When HfCu$_{2}$Cs$_{2}$S$_{4}$ (space group C2/m) is calculated with HSE06 hybrid DFT, the theoretical minimum direct energy gap is 1.03 eV, the theoretical electronic band gap E$_{g}$ with SOC included is 1.03 eV and the theoretical lowest direct energy gap with spin–orbit effects is 1.03 eV.
We ran r2SCAN+rVV10 on K2ZrCl4F2 (space group C2/m) and found that its theoretical minimum direct energy gap is 4.06 eV.